Simulation summary

| formula | symmetry | case | theory | calculated band-gap energy [eV] |
|---|---|---|---|---|
| intermetallic BaZn2AlSn(100) slab | I4mm | 9.2 Å film | HSE12+SOC | 0.0 |